Simulation summary

Task: estimate the DD-PBE0 on HSE06 geometries result for the La-vacancy pair ($\mathrm{La_{Zr}}$–$\mathrm{V_{O}}$) in monoclinic ZrO$_{2}$ (charge 0, spin 1/2, on the O site with 3 Zr at a mean 2.09 Å, about C1 symmetry, nucleus: Zr with 6 O at 2.07 to 2.17 Å, 3.6 Å from the atom with the most spin) (remark: hardly checked against measurements for such a metal; much of the isotropic part may be the PAW potential's error; the isotropic part is numerically unsure by about 3 MHz; the orbital term is left out, and may be large; the isotropic part lacks core polarization).
Answer: ⁹¹Zr isotropic hyperfine coupling constant -82.1 MHz

Task: estimate the DD-PBE0 on HSE06 geometries result for the Ga-W pair ($\mathrm{Ga_{Hf}}$–$\mathrm{W_{Hf}}$) in ordered Hf$_{0.5}$Zr$_{0.5}$O$_{2}$ [Pc] (polar orthorhombic phase, Hf and Zr in alternate (001) planes, charge -2, spin 3/2, about C1 symmetry, nucleus: Zr with 7 O at 2.04 to 2.25 Å, 3.43 Å from the atom with the most spin) (remark: hardly checked against measurements for such a metal; the isotropic part is numerically unsure by about 3 MHz; the isotropic part lacks core polarization).
Answer: ⁹¹Zr isotropic hyperfine coupling constant -5.48 MHz